Formula, Symmetry, Functional, Remark, Formation energy from the elements [eV per atom]
AgAu3GeSb3, Pm-3m, rMS-RPBEl, doubtful: it includes the strain energy of another functional's geometry, 0.01
CaPbS3Sn2Te, C2/m, DFT (PBEsol), -, -0.74